Calculated properties

formula & case & functional & remark & core-level Ge 3d5/2 binding energy (from the vacuum level of the adsorbate-free surface, calibrated to one measured line) [eV] & core-level Ge 3d5/2 binding-energy shift (relative to the substrate's own line) [eV] \\
\hline
Ge(100)-p(2×2) (clean, buckled dimers) & surface Ge atom (bonded to 3 Ge, and to C of the adsorbate; 0.4 Å below the adsorbate-free surface's top heavy atom) beside reacted GaEt3 (split into C4H10Ga (on Ge) and C2H5 (on Ge)), coverage 0.78 per nm² & HSE06 ΔSCF on r2SCAN+rVV10 geometries & its lab check passed, but had no case like this; a 3p hole stands in for the 3d one; other products may be lower & 33.83 & 0.01 \\